DFT results

## Cs₃Cl₂Br [#187], [0001] axis strained uniaxially by -0.8%
HSE06@PBE results
calculated band gap Eg: 5.74 eV

## Cr₂Mo₃ [#123], [001] axis strained uniaxially by +1.2%
LAK results
calculated band gap Eg: 0.00 eV

## Sc5RhAu4 [P4/mmm]
OFR2 results
calculated band gap Eg: 0.00 eV

## Al₂GaIn₃Sb₅P [#8]
PBEsol0 results
calculated band gap Eg: 1.35 eV

## CuBC₄N₄ [#215], -2% (110) biaxial strain
TM results
calculated band gap Eg: 3.25 eV

## Zn₄Co₃Fe [#123], fixed FeCo₃Al₄ cell
PBEsol+DMFT results
calculated band gap Eg: 0.00 eV

## HfSn₂O₄ [#135]
B3LYP results
calculated band gap Eg: 3.44 eV

## α-NbO₂ [#88]
DSH results
calculated band gap Eg: 1.55 eV
experimental value: band gap = 0.88 eV

## CaLaAg2Pb2 [P-3m1]
DFT-HSE06 results
calculated band gap Eg: 0.00 eV

## NbCo6Al5 [Cmmm]
WC results
calculated band gap Eg: 0.00 eV

## ScCsS₂ [#194]
DFT-HSE06 results
calculated band gap Eg: 2.66 eV

## NiSr₃N₂O [#123]
EV93 results
calculated band gap Eg: 0.57 eV